Calculations on a surface Rh atom (bonded to 9 Rh, and to C of the adsorbate; 0.1 Å above the adsorbate-free surface's top heavy atom; one of 3 alike) beside intact adsorbed CO on bare Rh(111) (coverage 1.01 per nm²) with r²SCAN+rVV10 yield a min. Rh-Rh bond distance of 2.65 Å, a max. Rh-Rh bond distance of 2.75 Å and a bond length between surface Rh and adsorbate C of 2.06 Å.